DFT results

| Formula | Case | Functional | Remark | Core-level O 1s binding-energy shift (relative to O bonded to H and C in gaseous MeOH) [eV] |
|---|---|---|---|---|
| amorphous SiO2 with 4.1 OH per nm² | O atom (in a molecule with no bond to the surface; bonded to H and C; accepting an H bond from O, donating an H bond to O) of intact adsorbed MeOH, coverage 0.69 per nm² | HSE06 ΔSCF on r2SCAN+rVV10 geometries | not checked against measurements; one small patch, and a learned potential made the glass; the surface is metastable, as it has a lower form | -0.34 |